First-principles data

formula	case	functional	remark	result
amorphous phase of As2Se3	reaction Se-Se + HCl → Se-Cl + H-Se of one molecule with one Se-Se bond, at one 2.35 Å bond picked as typical, with the attacked Se bonded to 1 Se and 1 As, and the leaving Se to 1 Se and 1 As at an angle of 103° to the bond, at the transition state	r2SCAN+rVV10	a learned potential made the glass; other bonds change too	internuclear distance r(Se–Se), attacked atom to leaving atom 3.45 Å; Se···Cl separation of the attacked centre and the guest molecule's Cl 2.80 Å; distance of the transferred hydrogen atom from the molecule's chlorine atom 2.54 Å; distance between the leaving-group selenium and the transferring hydrogen 1.48 Å
amorphous phase of GeSe2	reaction Se-Se + H2S → Se-SH + H-Se of one molecule with one Se-Se bond, at one 2.36 Å bond picked as typical, with the attacked Se bonded to 1 Se and 1 Ge, and the leaving Se to 1 Ge and 1 Se at an angle of 98° to the bond, in the product	r2SCAN+rVV10	a learned potential made the glass	internuclear distance r(Se–Se), attacked atom to leaving atom 3.63 Å; Se···S separation of the attacked centre and the guest molecule's S 2.20 Å; distance of the transferred hydrogen atom from the molecule's sulfur atom 3.27 Å; distance between the leaving-group selenium and the transferring hydrogen 1.47 Å